First-principles data

HSE06 on r2SCAN geometries predicts that a Zn atom (bonded to 5 O; 3.45 Å from the defect) at an O vacancy holding one H (charge -1; as H on metal; the missing O was bonded to 2 In and 2 Ga; nearest metals Ga at 1.8 Å, Ga at 2.3 Å, In at 2.5 Å, Zn at 3.4 Å and In at 3.5 Å) in amorphous InGaZnO4 (cooled at 270 K/ps) (remark: such values missed their lab check; a learned potential made the glass; the structure isn't a minimum in HSE06; it may ionize in a larger cell; metals trap two of the electrons, and in HSE06 such forms are almost never as stable as charge +1; includes a lasting rearrangement of the glass) has a C_Q (e²qQ/h) of ⁶⁷Zn of 24.8 MHz.
DFT (LDA) gives polar orthorhombic (Pca21) HfO2 with N on 3.12% of the anion sites and compensating vacancies on 1.56% of the O sites ((111) film at +2% biaxial strain, Hf32O61N2 cell) (remark: not checked against measurements) a tr(ε^S)/3 (static, relative) of 23.1, a clamped out-of-plane dielectric constant of the film (static) of 21.4, a direction-averaged optical permittivity of 5.23, an ε11^S (static, a = long axis) of 20.6, a low-frequency dielectric constant along [010], clamped cell of 24.8 and an ε33^S (static, polar axis c) of 24.0.
r2SCAN+rVV10//rev-vdW-DF2 gives the reaction RuO(MeCp)* → RuO* + (MeCp)* on Ru(0001) (remark: the same calculation in rev-vdW-DF2 missed its lab check; DFT didn't follow the whole path) an Ea from the adsorbed reactant of 1.22 eV.
r2SCAN+rVV10 predicts that a surface Si atom (bonded to H and 3 N; 2.2 Å below the adsorbate-free surface's top heavy atom) beside reacted SiHMe3 (split into C3H9Si (on N) and H (on Si)) on amorphous Si3N4 surface with 4.3 NH2 and 4.3 NH groups per nm² (adsorption density 0.86 nm⁻²) (remark: one small patch, and a learned potential made the glass; the surface is metastable, as it has a lower form; other products may be lower) has a bond length d(Si-H) of 1.48 Å, a shortest Si-N bond distance of 1.71 Å and a Si-N bond length (max) of 1.73 Å.
DFT-r2SCAN predicts that an O atom (bonded to 4 Ga; 3.25 Å from the defect) at interstitial H (charge -1; as a hydroxyl; nearest metals Ga at 2.3 Å, Ga at 2.5 Å, Ga at 2.6 Å, Ga at 2.9 Å and Ga at 3.2 Å) in non-crystalline Ga2O3 (remark: not checked against measurements; a learned potential made the glass; metals trap two of the electrons, and in HSE06 such forms are almost never as stable as charge +1; includes a lasting rearrangement of the glass; without the cell's charged background, about 0.2 eV higher per unit of positive charge; with the core hole its sign may differ) has an initial-state chemical shift of the O 1s binding energy from its mean in the defect-free film of 0.00 eV and an initial-state O 1s core-level shift (CLS) from the same atom's binding energy in the pristine structure of -0.30 eV.
HSE06 on r2SCAN+rVV10 geometries gives antipolar orthorhombic ZrO2 (space group Pbca) in which niobium substitutes for 3.12% of the cations and nitrogen for 1.56% of the anions (zero pressure, one Zr31NbO63N SQS) (remark: not checked against measurements) a total energy relative to the ferroelectric orthorhombic phase (Pca21) of -4.4 meV per formula unit.
HSE06 on r2SCAN geometries predicts that an In atom (bonded to 5 O; 3.88 Å from the defect) at an O vacancy holding two H (charge +2; as one H on metal and a hydroxyl; the missing O was bonded to 2 In, 1 Ga and 1 Zn; nearest metals Ga at 1.7 Å, In at 2.2 Å, Zn at 2.6 Å, In at 2.7 Å and Ga at 3.7 Å) in amorphous mixed oxide of indium, gallium and zinc in the atomic proportions 1:3:2 (remark: such values missed their lab check, which had only other elements; a learned potential made the glass) has a ¹¹⁵In NQCC (C_Q) of -268 MHz.
r2SCAN+rVV10 predicts that the reaction Zn-O + H2O → Zn-OH + H-O of one molecule with one Zn-O bond in glassy Zn2SiO4 (at one 1.88 Å bond picked for a low transition state, with the attacked Zn bonded to 5 O, and the leaving O to 1 Si and 1 Zn at an angle of 145° to the bond, in the product) (remark: a learned potential made the glass; other bonds change too; the molecule falls apart with no barrier) has a Bader charge on the attacked Zn atom of 1.33 e, a QTAIM charge of the leaving O atom of -1.49 e, a Bader effective charge of the O atom originating from the molecule of -1.26 e and a Bader charge of the transferred hydrogen of 0.68 e.